{"formula": "a 6-atom Ir cluster on TiN(111), with a full layer of NH in the places of the next N", "case": "lowest heaped or upright form", "xc": "r²SCAN+rVV10", "remark": "an idealized termination", "d_min(Ir-Ir) in the cluster [angstrom]": 2.32, "minimum distance to surface N atoms [angstrom]": 2.10, "sum of the Bader charges of the cluster atoms [e]": 0.28, "ms of the cluster (Hirshfeld, net) [Bohr magnetons]": 4.6, "E_adh (vs. isolated cluster at its as-adsorbed geometry, positive if bound) [eV]": 4.16}